Computed values

crystal; case; theory; remark; C_Q (e²qQ/h) of ⁷¹Ga [MHz]; asymmetry parameter of the nuclear quadrupole interaction
amorphous GaZnO_x (Ga/Zn = 5/1); "Ga atom (bonded to 4 O; 2.74 Å from the defect) at interstitial H (charge +1; as a hydroxyl; nearest metals Ga at 2.4 Å, Ga at 2.5 Å, Ga at 2.7 Å, Ga at 3.1 Å and Ga at 3.4 Å)"; r²SCAN; "such values missed their lab check; a learned potential made the glass; includes a lasting rearrangement of the glass; the sign means little, as η is near 1"; -15.7; 0.94